Calculated properties

La(0001) (P6$_3$/mmc) on top of Ca$_4$Bi$_2$O(001) (I4/mmm) was studied in r²SCAN+rVV10 (remark: this method failed a lab check: work of separation), where its work of separation equals 0.94 J m-2. HfO$_2$(11$\bar{1}$) (P2$_1$/c) on top of CdTe(100) (F$\bar{4}$3m) was studied in r²SCAN+rVV10, where its work of separation equals 0.47 J m-2, its shortest nearest-neighbour distance across the interface equals 2.36 Å and its interface dipole potential step ΔV equals -0.50 eV. Within r²SCAN+rVV10, the BaSO$_4$(001)–Au(111) interface (remark: this method failed a lab check: a work of adhesion's change between two substrates) is found to have a work of separation of 0.42 J m-2, a work of adhesion (lesser of the work of separation and twice the metal surface energy) of 0.42 J m-2 and a wetting angle of 131 degrees. FeNi$_3$(111) (Pm$\bar{3}$m) on top of InF$_3$(0001) (R$\bar{3}$c) was studied in r²SCAN+rVV10 (remark: this method failed a lab check: work of separation), where its work of separation equals 0.86 J m-2. AlInP$_2$(100) (P$\bar{4}$m2) [zincblende (110)] on top of CaSnO$_3$(001) (Pnma) was studied in r²SCAN+rVV10, where its work of separation equals 2.06 J m-2, its shortest nearest-neighbour distance across the interface equals 1.85 Å and its interface dipole potential step ΔV equals 1.08 eV. Ni$_3$S$_2$(10$\bar{1}$1) (R32) on top of Sb$_2$S$_3$(100) (Pnma) was studied in r²SCAN+rVV10 (remark: this method failed a lab check: work of separation), where its work of separation equals 0.45 J m-2. Mg$_3$Sb$_2$(0001) (P$\bar{3}$m1) on top of PoO$_2$(111) (Fm$\bar{3}$m) was studied in r²SCAN+rVV10, where its work of separation equals 1.43 J m-2, its shortest nearest-neighbour distance across the interface equals 1.91 Å and its interface dipole potential step ΔV equals -2.07 eV. CsICl$_2$(01$\bar{1}$2) (R$\bar{3}$m) on top of SnO(001) (P4/nmm) was studied in r²SCAN+rVV10, where its work of separation equals 0.17 J m-2, its shortest nearest-neighbour distance across the interface equals 3.22 Å and its interface dipole potential step ΔV equals -0.05 eV.